DFT results

When sigma-9 (114)[1-10] symmetric tilt grain boundary in bcc Mo containing Ni (A = 0.84 nm² per solute) is calculated with DFT (r2SCAN) (remark: only its sign was checked against measurements), the Rice-Wang change in work of separation per solute atom, solute at its most stable site on either fracture surface (negative if embrittling) is -0.01 eV and the work of separation with solute minus that without, per area (solute at the most stable site of either fracture surface) is 0.00 J/m².